## amorphous SiO2 with 1.4 free OH per nm², top Si atom (originally bonded to 4 O) carrying 4 HCOO (the surface has 4 H on its O atoms), 1.45 nm² cell
r2SCAN+rVV10 results
remark: a state may be metastable; another bridge of the slab opens too; one patch of a glass that a learned potential made; the site is in a strained three-membered ring; the surface is metastable, as it has a lower form
Bader charge of the Si atom: 3.36 e
summed ligand Bader charge: -3.41 e
outward shift of the Si atom: 1.30 Å
shortest silicon–surface bond length: 1.73 Å
remaining surface coordination of the Si atom, ligands excluded: 1

## the gas-phase dissociation BF(NH3) → B(NH3) + F
CCSD(T)//ωB97X-D3(BJ) results
remark: not checked against measurements
BDE(0 K): 7.30 eV

## SiCl3I adsorbate on the Si termination of TiSi(210) (axis convention b < c < a)
detailed balance with unit sticking on r2SCAN+rVV10//rev-vdW-DF2 results
remark: the same calculation in rev-vdW-DF2 missed its lab check on binding energies
common logarithm of the desorption rate coefficient k_des in s⁻¹ at 200 °C: 8.4
common logarithm of the desorption rate coefficient k_des in s⁻¹ at 300 °C: 9.8
common logarithm of the desorption rate coefficient k_des in s⁻¹ at 400 °C: 10.7

## gas-phase dissociative ionization e⁻ + Ru(PMe3) → Ru + PMe3⁺ + 2 e⁻
ωB97M-V//ωB97X-D3(BJ) results
remark: not checked against measurements; an atom's spin-orbit lowering may be too small
reaction threshold energy from thermochemistry at 0 K: 9.41 eV

## reaction of [Sr(H2O)9]²⁺ with H2PO4⁻ in water to give [Sr(H2PO4)(H2O)7]⁺ and 2 H2O, ligand, in any protonation state: phosphate
ωB97M-V/C-PCM//B3LYP-D4 with no outer waters results
remark: the same calculation in ωB97M-V/SMD missed its lab check
log K for binding at 25 °C: 4.1

## gaseous GaF3, name: gallium trifluoride
B2GP-PLYP-D3(BJ)//ωB97X-D3(BJ) results
vertical IP: 14.90 eV

## aqueous [Cr(NH3)2(OH)(H2O)3]²⁺ ion, oct., spin mult. 4
ωB97M-V/SMD//B3LYP-D4 with no outer waters results
HOMO level: -10.141 eV
LUMO level (possibly a diffuse orbital): 0.406 eV
gas-to-solution transfer energy (continuum solvent model): -926.6 kJ/mol
total dipole moment (COM origin): 6.84 D

## O-vacancy defect in low-density a-InGaZnO4 (4.75 g cm⁻³), average over sites
hybrid DFT (HSE06) results
remark: a learned potential made the glass; not checked against measurements; the RPA puts such levels lower in energy
(+2/0) thermodynamic transition level below the conduction band edge: 0.45 eV
position of the +2/0 charge-state transition below the conduction band bottom, once each charge state has taken any downhill hop: 0.32 eV
thermodynamic +2/0 transition level measured down from the CBM, both charges on a single site: 0.52 eV

## gaseous CoI2⁺, quintet, cation of: cobalt diiodide
B2GP-PLYP-D3(BJ)//ωB97X-D3(BJ) results
remark: the triplet is spin-contaminated, so the true gap may differ much; a ground state's spin is unsure
quintet-to-triplet electronic energy change: 0.54 eV

## cubic NiAl (space group Pm-3m, #221), unsupported 0.74-nm-thick nanosheet with (111) faces, made, 9 atomic layers thick, Al-terminated top and bottom, top side covered with 7.1 ordered F adatoms per nm²
DFT (r2SCAN) results
F height above the topmost atom of the film: 1.64 Å
closest contact distance from adsorbed fluorine to any aluminum atom: 1.64 Å

## an O vacancy near the interface of SiO2 on Si(001), 1.5 Å into the amorphous SiO2 from interface 2, at a site bonded to 2 Si, Fermi level at the VBM of Si, against O2 molecules
DFT (r2SCAN) results
remark: one site in one model; not checked against measurements
formation energy (q = 0): 5.36 eV

## gaseous VH2⁻, quintet, anion of: vanadium dihydride
r2SCAN-D4//ωB97X-D3(BJ) results
quintet-to-triplet electronic energy change: 0.54 eV